Simulation summary

crystal & space group & method & result \\
\hline
CaLaIn4 & F-43m, cubic & DFT-r2SCAN & nearest-neighbour In–In distance 3.06 Å; distance between the nearest calcium and indium atoms 3.59 Å; distance between the nearest lanthanum and indium atoms 3.59 Å \\
TlAgSeCl6 & P312, trigonal & r2SCAN+rVV10 & distance between the nearest selenium and chlorine atoms 2.43 Å; distance between the nearest silver and chlorine atoms 2.72 Å; distance between the nearest thallium and chlorine atoms 3.10 Å \\